Computed values

[LAK on r2SCAN geometries] amorphous InGaZnO4 of low density (4.75 g/cm³), O atom (bonded to 3 Ga; to 3 Ga and 1 Zn without the defect; 3.75 Å from the defect) at interstitial H (charge -1; as H on metal; nearest metals In at 1.9 Å, In at 1.9 Å, Ga at 3.2 Å, Ga at 3.2 Å and Zn at 3.3 Å) (remark: such values missed their lab check; a learned potential made the glass; usually not the lowest form at this charge; includes a lasting rearrangement of the glass): electric quadrupole coupling constant C_Q of the O-17 nucleus = 4.98 MHz